According to r2SCAN, P substituting for In in AgInSe2 in R-3m (1 in 7) has a density of states N(E) averaged over approximately E$_F$ ± 0.4 eV of 0.121 states/eV per atom. At the r2SCAN level, neutral antisite Sc on the Y sublattice in orthorhombic YSc$_2$Cu in Cmcm (32-atom cell) shows a maximum host-atom displacement of 0.095 angstrom. According to PBEsol, a (11-20)-oriented rhombohedral LaNiCuGa surface in R3m (6.3 Å film) has a surface energy σ of 1.34 J m-2. According to TM, a (10-10)-oriented trigonal ScZr$_2$N$_3$ surface in P-3m1 (8.3 Å film) has a workfunction of 4.01 eV. According to PBEsol, tetragonal MnFe$_3$Ni in I4mm has a magnetic moment per atom of 1.67 μB per atom. According to rVV10, trigonal HfSn$_3$S$_3$Se$_5$ in P3m1 has a cell length a of 3.828 angstrom and a c-axis lattice parameter of 24.13 angstrom. According to LDA, a (110)-oriented tetragonal ordered SrMg$_{0.5}$Zn$_{0.5}$ surface in P4/mmm (11.0 Å film) (remark: doubtful) has a density of states N(E) averaged over approximately E$_F$ ± 0.2 eV of 0.971 states/eV per atom. At the r²SCAN+SOC level, a Hg substitutional on Al in beta1-Cu$_3$Al in Fm-3m (1 in 8) (remark: doubtful: it includes the strain energy of another functional's geometry) shows a ΔE$_{sub}$ of 1.32 eV.